Calculated properties

MoP3TaW [P3m1, trigonal], neutral vacant W site (Va_W), supercell of 24 atoms; SCAN; N(E) within ~0.4 eV of E_F: 0.368 states/eV per atom
B2 RuTi [Pm-3m, cubic]; LDA; N(E) within ~0.4 eV of E_F: 0.295 states/eV per atom
NbSe8TaW2 [Pmm2, orthorhombic]; PBE; N(E) within ~0.4 eV of E_F: 0.353 states/eV per atom
GeSi7 [R3, rhombohedral], neutral Ge antisite on the Si site (Ge_Si) (site 1 of 3), supercell of 32 atoms; PBE; N(E) within ~0.4 eV of E_F: 0.123 states/eV per atom